Computed values

crystal	system	method	remark	NQCC C_Q for ¹⁷O [MHz]
glassy InGaZnO4	O atom (bonded to 3 In and 1 Zn; 3.53 Å from the defect) at interstitial H (charge -1; as H on metal; nearest metals Zn at 1.7 Å, In at 1.9 Å, Zn at 2.7 Å, In at 2.9 Å and Ga at 3.3 Å)	HSE06 on r²SCAN geometries	such values missed their lab check; a learned potential made the glass; usually not the lowest form at this charge; includes a lasting rearrangement of the glass	-2.02